According to r2SCAN on r2SCAN+rVV10 geometries, the reaction Si-CH3 + HCl → Si-Cl + CH4 of one molecule with one Si-CH3 bond in hydrogenated amorphous SiC with 42 atomic percent hydrogen (simulated as Si40C44H60) (at one 1.87 Å bond picked for a low transition state, with the attacked Si bonded to 1 H and 3 C, and the leaving C to 3 H and 1 Si at angles of 107°, 112° and 114° to the bond) (remark: not checked against measurements; the glass is a bond-switching model) has an energy of the unreacted molecule adjacent to the bond vs. the isolated molecule and guest-free glass of 0.22 eV.
According to rev-vdW-DF2 on r2SCAN+rVV10 geometries, the reaction Si-CH3 + H2S → Si-SH + CH4 of one molecule with one Si-CH3 bond in organosilicate glass (SiCOH) with two methyl groups to three Si (modelled as Si27C18O45H54) (at one 1.83 Å bond picked for a low transition state, with the attacked Si bonded to 3 O and 1 C, and the leaving C to 3 H and 1 Si at angles of 111°, 111° and 111° to the bond) (remark: not checked against measurements; the glass is a bond-switching model) has an energy of the unreacted molecule adjacent to the bond vs. the isolated molecule and guest-free glass of -0.11 eV.
At the rev-vdW-DF2 on r2SCAN+rVV10 geometries level, the reaction Si-C + NH3 → Si-NH2 + H-C of one molecule with one Si-C bond in hydrogenated a-SiCN containing 21 atom % H (Si46N32C26H28 supercell) (at one 1.92 Å bond picked for a low transition state, with the attacked Si bonded to 1 H, 1 N and 2 C, and the leaving C to 1 H and 3 Si at angles of 97°, 112° and 133° to the bond) (remark: not checked against measurements; the glass is a bond-switching model; this glass's gap and easiest reactions may be those of defects) shows an energy of the unreacted molecule adjacent to the bond vs. the isolated molecule and guest-free glass of -0.42 eV.
At the rev-vdW-DF2 on r2SCAN+rVV10 geometries level, the reaction Si-H + H2S → Si-SH + H2 of one molecule with one Si-H bond in hydrogenated a-SiCN containing 39 atom % H (Si36N22C28H54 supercell) (scissile bond 1.5 Å, one site picked for a low-lying TS, Si reaction center bound to 2 H, 1 N and 1 C, departing H bound to 1 Si) (remark: not checked against measurements; the glass is a bond-switching model) shows an energy of the unreacted molecule adjacent to the bond vs. the isolated molecule and guest-free glass of -0.44 eV.